Within PET-OMAD-S (machine-learned potential), Zn$_{4}$Sr$_{2}$Ba$_{2}$Si$_{3}$Ge (I4mm) is found to have a lowest optical phonon at the zone centre (negative if imaginary) of 58.67 cm⁻¹.
Within DFT-PBEsol, CuAcSeO$_{6}$ (P312) (constrained to the AcCuTeO$_{6}$ lattice) is found to have a lowest optical phonon at the zone centre (negative if imaginary) of 89.65 cm⁻¹.
Cu$_{3}$Ag$_{2}$Ir (P2/m) was studied in DFT-PBEsol, where its lowest optical phonon at the zone centre (negative if imaginary) equals 59.38 cm⁻¹.
Within DFT-PBEsol, AgMgLiTe$_{2}$ (I$\bar{4}$m2) is found to have a lowest optical phonon at the zone centre (negative if imaginary) of -125.2 cm⁻¹.
AlCd$_{4}$ (Immm) was studied in SevenNet-l3i5 (machine-learned potential) (remark: doubtful: it relaxed to a cell whose proportions differ from the given one's by over 8%), where its lowest optical phonon at the zone centre (negative if imaginary) equals 37.85 cm⁻¹.
Ca3CoC4 (C2/m) (-1% biaxial strain in the (100) plane) was studied in DFT-r2SCAN, where its lowest optical phonon at the zone centre (negative if imaginary) equals 90.96 cm⁻¹.
Within DFT-PBEsol, scheelite-type scandium vanadate is found to have a lowest optical phonon at the zone centre (negative if imaginary) of 173.7 cm⁻¹, a mean lattice thermal conductivity at 300 K of 4.654 W/(m K), a lattice thermal conductivity across the c axis at 300 K of 5.167 W/(m K), a lattice thermal conductivity along the c axis at 300 K of 3.629 W/(m K) and a mean lattice thermal conductivity at 300 K with a single isotope of each element of 4.656 W/(m K).
Within DFT-r2SCAN, MnMgSe$_{2}$ (Cm) (remark: not the ground state) is found to have a lowest optical phonon at the zone centre (negative if imaginary) of 50.62 cm⁻¹.